Calculated properties

[PBEsol on HSE06 geometries] wurtzite zinc monoxide, copper-on-zinc substitution paired with an oxygen monovacancy, charge +2, spin 1/2, about Cs symmetry, nucleus: Zn with 4 O at 1.95 to 1.97 Å, 3.33 Å from the atom with the most spin, mean of 2 alike: quadrupole coupling eQVzz/h of ⁶⁷Zn = -4.09 MHz, net spin on the atom (in its Voronoi cell) = 0.003 electrons